{"compound": "stannite-type InMn₂CuSe₄", "method": "MACE-MPA-0 (machine-learned potential)", "atomic volume [A^3/atom]": 25.6}
{"compound": "h-WO₃", "space_group": "P6/mmm, hexagonal", "system": "(112̄0)-plane biaxial strain: +2%, cell clamped out of plane", "method": "HSE06", "theoretical minimum direct energy gap [eV]": 2.372, "E_strained − E_unstrained [meV per atom]": 19.27, "avg. in-plane stress (+ = tension) [GPa]": 10.37, "experiment": "unstrained WO3 (P21/c): smallest direct gap = 3.5 eV (direct optical gap, photoelectrochemical)"}
{"compound": "Li₅Si", "space_group": "P6̄2m, hexagonal", "method": "LDA", "formation energy [eV atom⁻¹]": -0.19}
{"compound": "double perovskite TaAlSr₂O₆", "space_group": "Fm3̄m, cubic", "method": "HSE06", "theoretical energy gap [eV]": 5.21}
{"compound": "CAsF₅N₂OSe₂", "space_group": "P2₁/c, monoclinic", "method": "r2SCAN+rVV10", "formation energy [eV atom⁻¹]": -1.13}
{"compound": "AlGa₄As₃Sb₂", "space_group": "Imm2, orthorhombic", "method": "r2SCAN", "m_e* [m_e]": 0.05}
{"compound": "La2Pd4Sn3Si", "space_group": "P-4m2", "method": "SevenNet-0 (machine-learned potential)", "remark": "without LO-TO splitting", "highest optical phonon frequency at Γ [1/cm]": 201}
{"compound": "ZnN6", "space_group": "C2", "system": "-3% biaxial strain in the (001) plane", "method": "PBEsol", "reciprocal of the direction-averaged inverse hole effective mass [m_e]": 1.569, "E_strained − E_unstrained [meV per atom]": 4.512, "avg. in-plane stress (+ = tension) [GPa]": -1.471}
{"compound": "C₄F₆", "space_group": "R3̄m, rhombohedral", "system": "under 1.5 GPa pressure", "method": "HSE06+BSE", "exciton binding energy (lowest direct state) [eV]": 4.562, "lowest optically allowed excitonic transition energy [eV]": 6.252, "n(589 nm) with excitonic effects": 1.517}
{"compound": "Pb7STe6", "space_group": "C2/m", "method": "HSE06", "theoretical minimum direct energy gap [eV]": 1.064}
{"compound": "Lu2SeO5", "space_group": "Aem2", "method": "optPBE-vdW", "remark": "doubtful: the cell isn't fully relaxed", "atomic volume [A^3/atom]": 14.3}
{"compound": "AuRb₄I₂Cl", "space_group": "P1̄, triclinic", "method": "TM", "remark": "doubtful: it includes the strain energy of another functional's geometry", "formation energy [eV atom⁻¹]": -1.32}
{"compound": "InCd₂SbO₆", "space_group": "R3, rhombohedral", "method": "HSE06", "atomic volume [A^3/atom]": 12.6}
{"compound": "CuLa₄O₇", "space_group": "C2/m, monoclinic", "system": "uniaxial strain ε = +1.6% along [100]", "method": "WC", "density of electronic states g(E) within roughly 0.4 eV on either side of the Fermi level [states/eV per atom]": 0.065}
{"compound": "GaRu₄Y₄", "space_group": "C2/m, monoclinic", "method": "SevenNet-0 (machine-learned potential)", "formation energy [eV atom⁻¹]": -0.46}
{"compound": "BiGaNb₆", "space_group": "Pm3̄, cubic", "method": "PBEsol", "atomic volume [A^3/atom]": 17.8}